When P substituting for N in W3Ni2N (space group P4132) (1 in 4) is calculated with HISS, the density of states within about 0.4 eV of the Fermi level is 0.385 states/eV per atom.

We ran HSE06 on the neutral O interstitial in MoIr2Al8 (space group Immm) (44-atom cell) and found that its density of states within about 0.4 eV of the Fermi level is 0.171 states/eV per atom.

When a neutral vacancy on the Ga sublattice in Sr5Ga2Sn (space group Fmmm) (32-atom cell, from the pure elements) is calculated with r2SCAN+SOC (remark: doubtful: it includes the strain energy of another functional's geometry), the defect formation energy is 1.41 eV.

When FeRuCoNi (space group Fmmm) is calculated with PBEsol, the calculated band gap is 0.00 eV.

We ran r2SCAN on neutral Al on the Hf site in Hf2PdNi3Al2 (space group P-4m2) (32-atom cell, from the pure elements) and found that its defect formation energy is 0.41 eV.

When a Ga-on-Hg substitution in HgGeSe (space group P3m1) (16.7% Ga) is calculated with r2SCAN, the density of states within about 0.4 eV of the Fermi level is 0.235 states/eV per atom.

When CaRu2CP (space group Cmcm) is calculated with PET-OMat-S (machine-learned potential), the bulk modulus is 162 GPa.

We ran rVV10 on ordered Hf0.6Zr0.4Se1.2Te0.8 (space group P3m1) and found that its density of states within about 0.4 eV of the Fermi level is 0.260 states/eV per atom.

We ran r2SCAN on a neutral vacancy on the Co sublattice (site 1 of 2) in SrCo4O8 (space group R-3m) (26-atom cell) and found that its mean outward shift of the defect site's first shell of neighbours is 0.125 Å and its largest shift of a host atom is 0.145 Å.

We ran r2SCAN on Ti6IrCo (space group I4/mmm) and found that its energy of formation is -0.38 eV/atom.

When Ti6CuAl (space group P-6m2) is calculated with LDA, the density of states within about 0.4 eV of the Fermi level is 1.316 states/eV per atom.

When Ni3Ge(001) surface (space group Pmmn) (8.6 Å film) is calculated with HSE06, the density of states within about 0.2 eV of the Fermi level is 0.468 states/eV per atom.

We ran PBEsol on Cu6BiSbTe8 (space group Amm2) and found that its density of states within about 0.4 eV of the Fermi level is 0.465 states/eV per atom and its energy of mixing from Cu3BiTe4 and Cu3SbTe4 in the I-42m structure is 0.663 meV/atom.

When a neutral As vacancy (site 1 of 6) in Ga4PAs3 (space group P3m1) (48-atom cell, from the pure elements) is calculated with PBEsol (remark: doubtful), the defect formation energy is 3.03 eV.

We ran AM05 on ordered Sn0.25Ge0.75S0.25Te0.5Se0.25 (space group P1) and found that its volume is 25.7 Å³/atom.

We ran EV93 on LaCu2P2 (space group I4/mmm) and found that its density of states within about 0.2 eV of the Fermi level is 0.336 states/eV per atom.

When Hf2WTiO8(100) surface (space group Imm2) (10.0 Å film) is calculated with LDA (remark: doubtful), the work function is 4.68 eV.

We ran HSE06 on ordered SnCd0.75Hg0.25S2 (space group P-3m1) and found that its calculated band gap is 0.00 eV.

When Zr3O2 (space group R-3c) is calculated with PBEsol, the lowest optical phonon at the zone centre (negative if imaginary) is 145.7 cm⁻¹.

When a Cu-on-Ag substitution in AuAg2Sn (space group P4/mmm) (1 in 16) is calculated with r2SCAN, the density of states within about 0.4 eV of the Fermi level is 0.294 states/eV per atom.

We ran HSE03 on a neutral Rh-on-Zr antisite in ZrRhAl5 (space group P4/mmm) (28-atom cell) and found that its density of states within about 0.4 eV of the Fermi level is 0.254 states/eV per atom.

When a (111) slab of ordered W0.5Mo0.5 (about 7 Å thick, with Nb for the outermost W) is calculated with HISS, the work function is 3.47 eV.

When a neutral Ba vacancy in Ba2Pd4ZnIn3 (space group C222) (30-atom cell, from the pure elements) is calculated with optB88-vdW (remark: doubtful: it includes the strain energy of another functional's geometry), the defect formation energy is 2.67 eV.

When AgH3NBr(010) surface (space group P21/m) (14.8 Å film) is calculated with r2SCAN+D3(BJ)-ATM, the electron affinity is 2.64 eV.

We ran PBEsol on Y substituting for Am in a sheet of AmOBr (25% Y) and found that its net spin moment of the cell is 18 μB and its largest spin moment on one atom is 5.293 μB.

We ran r2SCAN on a Fe-on-Co substitution (site 6 of 6) in Ru3IrCo3 (space group P3m1) (16.7% Fe) and found that its density of states within about 0.4 eV of the Fermi level is 0.948 states/eV per atom, its spin polarisation near the Fermi level is -14.91 %, its net spin moment of the cell is 12.04 μB and its largest spin moment on one atom is 2.994 μB.

When Zr3TaSi2 (space group Fmm2) is calculated with r2SCAN, the lattice constant a is 5.237 Å, the lattice constant b is 9.053 Å, the lattice constant c is 9.293 Å, the density is 7.701 g/cm³, the mean distance to the nearest neighbour is 2.714 Å and the shortest distance between two atoms is 2.618 Å.

When Bi3TeSe3 (space group P21/m) is calculated with PBEsol (remark: without LO-TO splitting), the top optical phonon is 162 cm-1.

When neutral Te on the Ga site in ordered In0.6Ga0.4Te (space group C2/m) (30-atom cell, from the pure elements) is calculated with r2SCAN+D3(BJ)-ATM, the defect formation energy is 0.88 eV.

We ran r2SCAN on Ca4InSnGe4 (space group P4/m) and found that its density is 4.689 g/cm³, its mean distance to the nearest neighbour is 2.822 Å, its lattice constant a is 7.341 Å, its lattice constant c is 4.497 Å and its mean distance from Ca to its 15 nearest neighbours is 3.456 Å.

We ran HSE12s on CaMgAuAl(110) surface (space group C2/m) (8.1 Å film) and found that its density of states within about 0.2 eV of the Fermi level is 0.503 states/eV per atom.

When Ta4Cr2C3 (space group P3m1) is calculated with r2SCAN, the density of states within about 0.4 eV of the Fermi level is 0.409 states/eV per atom.